DFT results

When a freestanding (111)-oriented ZrO2 thin film 2 cation layers thick, cut from the ferroelectric orthorhombic Pca2_1 phase (polarization along c, per 46 Å² cell: 4 H2O on each side, 1 H⁺ removed from the positive side and added to the negative side) is calculated with one-shot HSE06 on r2SCAN+rVV10 orbitals and geometries (remark: not checked against measurements; some molecules are loosely bound and turn easily; sensitive to the arrangement of H), the ionization potential change ΔI compared with the bare slab (bulk valence band top to vacuum level, both faces averaged) is -1.39 eV.
When a freestanding (111)-oriented HfO2 thin film 5 cation layers thick, cut from the ferroelectric orthorhombic Pca2_1 phase (polarization along c, per 45 Å² cell: 1 H2O on each side, 1 H⁺ removed from the positive side and added to the negative side) is calculated with one-shot HSE06 on r2SCAN+rVV10 orbitals and geometries (remark: not checked against measurements; sensitive to the arrangement of H), the ionization potential change ΔI compared with the bare slab (bulk valence band top to vacuum level, both faces averaged) is -0.69 eV.
When a free-standing (-111) film of 5 cation layers cut from monoclinic (P21/c) Hf0.5Zr0.5O2 (Hf and Zr in alternate planes, with 3 H2O taken up on each face per 44 Å² cell) is calculated with one-shot HSE06 on r2SCAN+rVV10 orbitals and geometries (remark: not checked against measurements; sensitive to the arrangement of H), the ionization potential change ΔI compared with the bare slab (bulk valence band top to vacuum level, both faces averaged) is -1.07 eV.
When a free-standing (001)-oriented anatase TiO2 film (I41/amd, 6 cation layers thick) (2×2 surface unit cell, area 57 Å², H2O adsorbed on both sides, 8 on each) is calculated with one-shot HSE06 on r2SCAN+rVV10 orbitals and geometries (remark: not checked against measurements; some molecules are loosely bound and turn easily; sensitive to the arrangement of H), the ionization potential change ΔI compared with the bare slab (bulk valence band top to vacuum level, both faces averaged) is -0.80 eV.